First-principles data

Compound; Space group; Theory; Remark; Density of states within about 0.4 eV of the Fermi level [states/eV per atom]
monoclinic ZrSi5C2Ge4; Pm, #6; PBEsol; doubtful; 0.149